Simulation summary

dissociative attachment process e + SnCl$_2$I$_2$ → Cl + SnClI$_2$⁻ in the gas phase
functional: B2GP-PLYP-D3(BJ)//ωB97X-D3(BJ)
remark: not checked against measurements
thermochemical threshold E$_{th}$(0 K): -0.58 eV

polar dissociation of an isolated ReO$_2$ molecule to ReO⁺ and O⁻ by electron impact
functional: ωB97M-V//ωB97X-D3(BJ)
remark: not checked against measurements; a ground state's spin is unsure
thermochemical threshold E$_{th}$(0 K): 13.69 eV